First-principles data

exchange reaction TaBr5(g) + SiH2I2(g) → TaBr4I(g) + SiH2BrI(g) by ωB97M-V//ωB97X-D3(BJ) => ratio of the Eckart tunneling-corrected to the uncorrected rate constant for the highest TS at 100 °C 1, ratio of the Eckart tunneling-corrected to the uncorrected rate constant for the highest TS at 200 °C 1, ratio of the Eckart tunneling-corrected to the uncorrected rate constant for the highest TS at 300 °C 1, ratio of the Eckart tunneling-corrected to the uncorrected rate constant for the highest TS at 400 °C 1
gas-phase protolysis Pt(CH3)2Cp(OH) + H2O → Pt(CH3)Cp(OH)2 + CH4 by ωB97M-V//ωB97X-D3(BJ) => ratio of the Eckart tunneling-corrected to the uncorrected rate constant for the highest TS at 100 °C 2.2, ratio of the Eckart tunneling-corrected to the uncorrected rate constant for the highest TS at 200 °C 1.6, ratio of the Eckart tunneling-corrected to the uncorrected rate constant for the highest TS at 300 °C 1.4, ratio of the Eckart tunneling-corrected to the uncorrected rate constant for the highest TS at 400 °C 1.3
protolysis reaction TaBr5(g) + CH3CH(CH3)OH(g) → Ta(CH3CH(CH3)O)Br4(g) + HBr(g) by ωB97M-V//ωB97X-D3(BJ) => ratio of the Eckart tunneling-corrected to the uncorrected rate constant for the highest TS at 100 °C 1, ratio of the Eckart tunneling-corrected to the uncorrected rate constant for the highest TS at 200 °C 1, ratio of the Eckart tunneling-corrected to the uncorrected rate constant for the highest TS at 300 °C 1, ratio of the Eckart tunneling-corrected to the uncorrected rate constant for the highest TS at 400 °C 1
abstraction reaction Hf(CH3O)4 + CH3 → Hf(CH3O)3(HCHO) + CH4 in the gas phase by ωB97M-V//ωB97X-D3(BJ) => ratio of the Eckart tunneling-corrected to the uncorrected rate constant for the highest TS at 100 °C 8.1, ratio of the Eckart tunneling-corrected to the uncorrected rate constant for the highest TS at 200 °C 3.4, ratio of the Eckart tunneling-corrected to the uncorrected rate constant for the highest TS at 300 °C 2.2, ratio of the Eckart tunneling-corrected to the uncorrected rate constant for the highest TS at 400 °C 1.8
gas-phase protolysis Pt(CH3)2(cod) + CH3CH(CH3)OH → Pt(CH3CH(CH3)O)(CH3)(cod) + CH4, cod: 1,5-cyclooctadiene by ωB97M-V//ωB97X-D3(BJ) => ratio of the Eckart tunneling-corrected to the uncorrected rate constant for the highest TS at 100 °C 4.7, ratio of the Eckart tunneling-corrected to the uncorrected rate constant for the highest TS at 200 °C 2.4, ratio of the Eckart tunneling-corrected to the uncorrected rate constant for the highest TS at 300 °C 1.7, ratio of the Eckart tunneling-corrected to the uncorrected rate constant for the highest TS at 400 °C 1.5
abstraction reaction Nb(CH3)3Cl2 + CH3 → Nb(CH2)(CH3)2Cl2 + CH4 in the gas phase by ωB97M-V//ωB97X-D3(BJ) => ratio of the Eckart tunneling-corrected to the uncorrected rate constant for the highest TS at 100 °C 5.2, ratio of the Eckart tunneling-corrected to the uncorrected rate constant for the highest TS at 200 °C 2.7, ratio of the Eckart tunneling-corrected to the uncorrected rate constant for the highest TS at 300 °C 1.9, ratio of the Eckart tunneling-corrected to the uncorrected rate constant for the highest TS at 400 °C 1.6
the gas-phase oxidative addition Mo(EtCp)2 + H2 → MoH2(EtCp)2 by ωB97M-V//ωB97X-D3(BJ) => κ_Eck (highest-energy TS, triplet channel, 100 °C) 1.3, κ_Eck (highest-energy TS, triplet channel, 200 °C) 1.2, κ_Eck (highest-energy TS, triplet channel, 300 °C) 1.1, κ_Eck (highest-energy TS, triplet channel, 400 °C) 1.1
exchange reaction MoH(O)2Br(g) + SiH4(g) → MoH2(O)2(g) + SiH3Br(g) by ωB97M-V//ωB97X-D3(BJ) => ratio of the Eckart tunneling-corrected to the uncorrected rate constant for the highest TS at 100 °C 1, ratio of the Eckart tunneling-corrected to the uncorrected rate constant for the highest TS at 200 °C 1, ratio of the Eckart tunneling-corrected to the uncorrected rate constant for the highest TS at 300 °C 1, ratio of the Eckart tunneling-corrected to the uncorrected rate constant for the highest TS at 400 °C 1